When oxygen-site bromine (4-fold site) in Ti4O5 (I4/m) (1 in 20) is calculated with r²SCAN+D3(BJ), the substitution energy E_sub is 5.56 eV.
We ran HSE06 on Te substituting for As in ZnIn2SnAs4 (I-42m) (1 in 16) (remark: doubtful) and found that its substitution energy E_sub is 0.66 eV.
When zinc-site copper in stannite Ag2ZnSnTe4 (1 in 4) is calculated with HSE06 (remark: doubtful: it includes the strain energy of another functional's geometry), the substitution energy E_sub is 1.08 eV.
When oxygen-site selenium (site 1 of 3) in strontium orthostannate (P4_2/ncm) (1 in 16) is calculated with rev-vdW-DF2 (remark: doubtful: it includes the strain energy of another functional's geometry), the substitution energy E_sub is 5.06 eV.
We ran HSE06+D3(BJ) on Pb substituting for Bi (5-fold site) in BiAt (C2/m) (1 in 12) (remark: doubtful: it includes the strain energy of another functional's geometry) and found that its substitution energy E_sub is 0.03 eV.
When cadmium-site silver (site 1 of 3) in Cd5S3Se2 (C2) (1 in 15) is calculated with r²SCAN+D3(BJ), the substitution energy E_sub is 2.27 eV.
When tin-site bismuth (next to 2 Ge and 2 Sn) in Si2GeSn (Pmm2) (1 in 8) is calculated with r2SCAN, the substitution energy E_sub is 0.90 eV.
We ran PET-OMat-S (machine-learned potential) on Sn substituting for Al in Ni5Al (Cmmm) (1 in 6) and found that its substitution energy E_sub is 1.33 eV.
When tellurium-site sulfur in Hf5Te4 (I4/m) (1 in 12) is calculated with HSE06 (remark: doubtful: it includes the strain energy of another functional's geometry), the substitution energy E_sub is -0.79 eV.
We ran MACE-MPA-0 (machine-learned potential) on Ta substituting for Ti in Ti2Co3Al (Cmmm) (1 in 8) and found that its substitution energy E_sub is 0.64 eV.
We ran r²SCAN+D3(BJ)-ATM on scandium-site magnesium in Sc3RhGa3Si2 (P31m) (1 in 9) and found that its substitution energy E_sub is 1.52 eV.
We ran PBEsol on titanium-site zirconium (site 1 of 2) in Ti3Rh (Cmcm) (1 in 24) and found that its substitution energy E_sub is 0.53 eV.
When niobium-site bismuth in cubic Laves phase NbCo2 (1 in 8) is calculated with HSE06, the substitution energy E_sub is 0.95 eV.
We ran r2SCAN on germanium-site arsenic (4-fold site) in La2Ni4AgGe3 (C222) (1 in 9) and found that its substitution energy E_sub is -0.72 eV.
When niobium-site zirconium in TaNb2MoCo8 (P-4m2) (1 in 4) is calculated with PBEsol, the substitution energy E_sub is -0.31 eV.
When arsenic-site phosphorus in lautite (CuAsS) (1 in 16) is calculated with HSE06, the substitution energy E_sub is -0.05 eV.